Simulation summary

## Mg2ZnO3 (Immm), (001) surface, 17.9 Å film
PBE+D3 results
EA: 2.80 eV

## HfSnN2Cl2, 2D sheet
DFT (PBEsol) results
EA: 5.54 eV

## rutile-type cobalt fluoride, Al substitutional on Co (Al(Co)), doped at 1 in 8, biaxially strained by -1.6% in the (001) plane
DFT (PBEsol) results
total spin magnetic moment of the cell: 20 μ_B
largest local magnetic moment (spin contribution): 2.470 μ_B

## ordered Ba0.5Sr0.5TiO3 (Fm-3m)
DFT (PBEsol) results
remark: doubtful: it includes the strain energy of another functional's geometry
energy of mixing ΔE_mix (reference states: SrTiO3 and BaTiO3, both in space group I4/mcm): 8.428 meV per atom

## (100)-oriented C54-titanium disilicide surface, 4.8 Å thin film
WC results
remark: doubtful: it includes the strain energy of another functional's geometry
γ_surf: 2.28 J m⁻²

## (110)-oriented delta-hafnium mononitride surface, 12.8 Å thin film
DFT (PBE) results
γ_surf: 2.66 J m⁻²

## Pt6CoIrSi8 (Cm)
DFT (PBEsol) results
V/N: 14.3 Å^3/atom

## HfZrMo2S8 (Pm)
GFN1-xTB (tight binding) results
remark: doubtful: it relaxed to a cell whose proportions differ from the given one's by over 8%
V/N: 19.4 Å^3/atom

## ordered Cd0.2Zn0.8S (R3m)
DFT (PBEsol) results
V/N: 20.2 Å^3/atom

## HfZrO4 (Pmma), neutral Li interstitial, 24-atom cell
DFT (PBE) results
remark: doubtful
total spin magnetic moment of the cell: 0.000 μ_B
largest local magnetic moment (spin contribution): 0.000 μ_B

## Ir2ZnSi2 (P-3m1), neutral Si monovacancy (V(Si)), 30-atom supercell
DFT (PBE) results
electronic density of states near the Fermi level (within about 0.4 eV): 0.354 states/eV per atom

## Zr5Al2C3 (R-3m), neutral C monovacancy (V(C)) (site 2 of 2), 30-atom supercell
DFT (PBEsol) results
average outward movement of the atoms coordinating the defect site: 0.061 Å
largest host-atom relaxation distance: 0.066 Å

## Cd2AsCl (P3m1)
DFT (PBE) results
compression modulus: 25 GPa

## (101)-oriented thallium gallium telluride surface (I4/mcm), 7.9 Å thin film
PET-OMat-S (machine-learned potential) results
γ_surf: 0.24 J m⁻²

## (010)-oriented Ta5NbC6 surface (C2/m), 4.8 Å thin film
DFT (PBE) results
vacuum work function: 4.19 eV

## (100)-oriented LaSiGeTaO8 surface (I-4m2), 6.9 Å thin film
DFT (r2SCAN) results
γ_surf: 0.72 J m⁻²

## TaSSe (P63mc), sheet, 4 layers
DFT (LDA) results
calculated E_g: 0.00 eV
lab value: bulk TaSSe (phase not stated): band gap 0 eV (a metal, no gap)

## lithium vanadium oxyfluoride, (100)-oriented slab, slab thickness of about 9 Å, indexed in the ordered cell, V atoms nearest the surface replaced with Ni
DFT (PBEsol) results
remark: doubtful
largest local magnetic moment (spin contribution): 0.851 μ_B

## hafnium nitride bromide (Pmmn), 2D sheet, 2 ML
HSE06@PBE results
EA: 3.46 eV

## LiTi3S6 (P-3m1), Pb substitutional on Ti (Pb(Ti)) (site 2 of 2), on 1 of 9 sublattice sites
GFN1-xTB (tight binding) results
remark: doubtful: it relaxed to a cell whose proportions differ from the given one's by over 8%
electronic density of states near the Fermi level (within about 0.4 eV): 0.897 states/eV per atom

## In4AlGaN6 (Cm)
DFT (PBE) results
average distance from Al to its 4 nearest neighbors: 1.948 Å
average distance from Ga to its 4 nearest neighbors: 1.995 Å

## MoB4 (Immm)
DFT (PBE) results
remark: doubtful: it includes the strain energy of another functional's geometry
formation energy per atom: -0.17 eV/atom

## α-magnesium dichloride (R-3m), 2D sheet, 3 ML
r2SCAN+D3(BJ) results
cleaving energy: 0.21 J m⁻²

## ordered Sn0.5Ge0.25Si0.25 (R3m), neutral Ge monovacancy (V(Ge)), 28-atom supercell
DFT (PBEsol) results
average outward movement of the atoms coordinating the defect site: -0.363 Å
largest host-atom relaxation distance: 0.444 Å